Simulation summary

We ran DFT-r2SCAN on an O atom (bonded to 1 In and 2 Ga; 3.73 Å from the defect) at an O vacancy holding one H (charge -1; as H on metal; the missing O was bonded to 1 In and 2 Zn; nearest metals In at 1.7 Å, Zn at 1.8 Å, Zn at 1.9 Å, Zn at 2.5 Å and Zn at 3.2 Å) in amorphous InGaZnO4 of low density (5.24 g/cm³) (remark: such values missed their lab check; a learned potential made the glass; metals trap two of the electrons, and in HSE06 such forms are almost never as stable as charge +1) and found that its ¹⁷O quadrupole coupling constant (C_Q) is -5.09 MHz and its quadrupolar asymmetry parameter ηQ is 0.29.